{"compound": "a (11-22) grain boundary in Ru", "method": "LDA (CP2K, unrelaxed, basis: double-ζ polarised, mesh ang: 28, reach ang: 12, transmission mesh ang: 130)", "specific resistance [fΩ m²]": 0.401}
{"compound": "Σ5(310) grain boundary in Cu with a vacancy at the tight site", "method": "r²SCAN (CP2K, on a learned potential's structure, mesh ang: 28, transmission mesh ang: 130)", "specific resistance [fΩ m²]": 0.164}
{"compound": "Cu Σ11(113) GB in a 2× supercell with a loose-site vacancy and S substituting for Cu at the tight site", "method": "r²SCAN (our DFT code, on a learned potential's structure, cutoff ev: 520, mesh ang: 28, transmission mesh ang: 130)", "specific resistance [fΩ m²]": 0.885}
{"compound": "Σ5(210) copper grain boundary with oxygen occupying interstitial position 1", "method": "r²SCAN (our DFT code, on a learned potential's structure, mesh ang: 28, transmission mesh ang: 130)", "specific resistance [fΩ m²]": 1.263}
{"compound": "Ru(11-21) GB with C_i at site 1", "method": "r²SCAN (our DFT code, on a learned potential's structure, cutoff ev: 520, lead ang: 32, mesh ang: 28, transmission mesh ang: 130)", "specific resistance [fΩ m²]": 0.646}